First-principles data

Li2O2 (space group R3m, No. 160) by r2SCAN shifted to the HSE06 gap → refractive index at long wavelengths 1.65, electronic permittivity 2.73, refractive index at 589 nm 1.67, birefringence at long wavelengths 0.369, birefringence at 589 nm 0.388, Abbe number 43
Ba3Y2ReO9 (space group P-3m1, No. 164) by r2SCAN meta-GGA → site moments (Re) 0.44 μB
ErNi9In2 (space group P4/mbm, No. 127) by r2SCAN meta-GGA (remark: 4f moments left out) → log moment slope with log volume 1.89, hydrostatic bulk modulus 159 GPa
LaRu2SiP (space group I4mm, No. 107) by r2SCAN meta-GGA → mean interband ε2 from 800 to 2500 nm 18
LaMg3P3 (space group P6_3/mmc, No. 194) by r2SCAN meta-GGA → mean Bader basin volume (La) 21.9 Å³, mean Bader basin volume (Mg) 6.9 Å³, mean Bader basin volume (P) 40.8 Å³
TiRhPt (space group P63/mmc) by r2SCAN meta-GGA → interband ε2 (0.5 eV) 61, interband ε2 (0.75 eV) 33, interband ε2 (1 eV) 26, interband ε2 (1.25 eV) 20, interband ε2 (1.5 eV) 27, interband ε2 (2 eV) 35
SrMgCu10 (space group Pmmm, No. 47) by r2SCAN meta-GGA → shear modulus 43.3 GPa, Young's modulus 114 GPa, Poisson ratio 0.32, density 7.09 g/cm³, hydrostatic bulk modulus 104 GPa, universal anisotropy index 0.11
WMoSe3S (space group P3m1, No. 156) by r2SCAN+rVV10 → electron effective mass 0.62 m_e
Ba4GaSn (space group P-1, No. 2), Sn-119 Mossbauer data by r2SCAN meta-GGA → mean isomer shift against CaSnO3 or SnO2 1.95 mm/s
WMoTeSe3 (space group P-6m2) by r2SCAN+rVV10 → electron mass (in the ab plane) 0.51 m_e
Ba3SnP4 (space group Pnma) by r2SCAN+rVV10 → mean Bader basin volume (Ba) 28.3 Å³, mean Bader basin volume (Sn) 21.9 Å³, mean Bader basin volume (P) 32.0 Å³
Gd4B3C4 (space group P2/m, No. 10) by r2SCAN meta-GGA → mean Bader charge (Gd) 1.73 e, mean Bader charge (B) 0.79 e, mean Bader charge (C) -2.32 e
RePO5 (space group C2/c, No. 15) by r2SCAN meta-GGA → volume 14.6 Å³/atom
Ag2TeSe (space group P1) by r2SCAN+rVV10 → mean Bader basin volume (Ag) 21.5 Å³, mean Bader basin volume (Te) 34.7 Å³, mean Bader basin volume (Se) 26.3 Å³
Na2PH (space group Cmcm, No. 63) by r2SCAN meta-GGA → field gradient Vzz (Na) -0.31 ×10²¹ V/m², field gradient's asymmetry (Na) 0.53, quadrupole coupling size (Na) 0.774 MHz, highest NQR line (Na) 0.405 MHz, field gradient Vzz (P) 10.5 ×10²¹ V/m², field gradient's asymmetry (P) 0.00
Yb5Si3 (space group P6_3/mcm, No. 193) by r2SCAN meta-GGA → resistivity times mean free path along worst axis 72.1 ×10⁻¹⁶ Ω m², spin polarisation of current 51 %
h-ZrRuAs by r2SCAN meta-GGA → colour CIELAB (L*) 77, colour CIELAB (a*) 1, colour CIELAB (b*) 0.00, colour CIELAB (C*) 1
Rh5IrPd2 (space group I4/mmm, No. 139) by r2SCAN meta-GGA → field gradient Vzz (Pd) 1.78 ×10²¹ V/m², field gradient's asymmetry (Pd) 0.00, quadrupole coupling size (Pd) 28.3 MHz, highest NQR line (Pd) 8.50 MHz
RbF4 (space group P1, No. 1) by r2SCAN shifted to the HSE06 gap → calculated onset above band gap 0.00 eV, onset of direct absorption at 10 per μm 3.89 eV, direct absorption at 589 nm 0.00 per μm, efficiency of an ideal solar cell 0.5 μm thick by direct absorption 0.2 %
La3CuAl4 (space group Pmmn, No. 59) by r2SCAN meta-GGA → resistivity times mean free path along worst axis 47.8 ×10⁻¹⁶ Ω m²
NpSbSe4 (space group C2/m, No. 12), Sb-121 Mossbauer data by r2SCAN+rVV10 → isomer shift against InSb (Sb) -4.08 mm/s, quadrupole coupling (Sb) -1.58 mm/s, field gradient Vzz (Sb) 3.61 ×10²¹ V/m², field gradient's asymmetry (Sb) 0.77
PtAu (space group R-3m) by r2SCAN meta-GGA → mean Bader charge (Pt) -0.03 e, mean Bader charge (Au) 0.03 e
La4ScMg3 (space group P4/mmm, No. 123) by r2SCAN meta-GGA → interband ε2 (3 eV) 11, interband ε2 (5 eV) 3.7
Y3IrPtIn3 (space group P-6, No. 174) by r2SCAN meta-GGA → resistivity times mean free path along worst axis 19.6 ×10⁻¹⁶ Ω m²
TlAg2SbCl6 (space group R-3, No. 148) by HSE06 hybrid DFT → calculated band gap 3.20 eV
V5FeRu4 (space group P4/mmm, No. 123), Ru-99 Mossbauer data by r2SCAN meta-GGA → mean isomer shift against Ru metal 0.09 mm/s
HfZrSbAs (space group P63mc) by r2SCAN meta-GGA → mean Bader charge (Hf) 1.60 e, mean Bader charge (Zr) 1.54 e, mean Bader charge (Sb) -1.33 e, mean Bader charge (As) -1.81 e
MnNiAs (space group Pnma) by r2SCAN meta-GGA → magnetisation 1.12 T, spin polarisation at Fermi level 78 %
PdPt5Sb2 (space group Pbam, No. 55) by r2SCAN meta-GGA → states at the Fermi level per eV per atom of its element (Pd 4d) 0.40, states at the Fermi level per eV per atom of its element (Pt 5d) 0.41, states at the Fermi level per eV per atom of its element (Sb 5s) 0.061, states at the Fermi level per eV per atom of its element (Sb 5p) 0.38
MgAg7Zn2Sb2 (space group Cmmm) by r2SCAN meta-GGA → quadrupole coupling size (Zn) 1.30 MHz, highest NQR line (Zn) 0.352 MHz, field gradient Vzz (Sb) -4.08 ×10²¹ V/m², field gradient's asymmetry (Sb) 0.28, quadrupole coupling size (Sb) 53.6 MHz, highest NQR line (Sb) 15.8 MHz
Ba6CuAg3 (space group P2_1/m, No. 11) by r2SCAN meta-GGA → volume 42.6 Å³/atom
C11H16BrN (space group P2_1, No. 4) by r2SCAN+rVV10 → electrons per atom (filled shells, Br 4p) 5.7, band centre from the valence band top (filled shells, Br 4p) -0.19 eV